DFT-LDA run on monoclinic (P21/c) HfO2 with Ga on 12.5% of the cation sites and Nb on 12.5% of the cation sites, stress-free, one quasi-random Hf24Ga4Nb4O64 cell (remark: not checked against measurements) finished: one third of the trace of the optical dielectric tensor = 5.22
HSE run on tetragonal P42/nmc phase of ZrO₂ with La (12.5% of cation sites) and Ge (6.25% of cation sites), charge-balanced by vacancies on 3.12% of the O sublattice, unstressed, disorder represented by a single Zr₂₆La₄Ge₂O₆₂ quasirandom cell (remark: not checked against measurements; the tetragonal cell is distorted, and is tetragonal only on average) finished: one third of the trace of the optical dielectric tensor = 4.54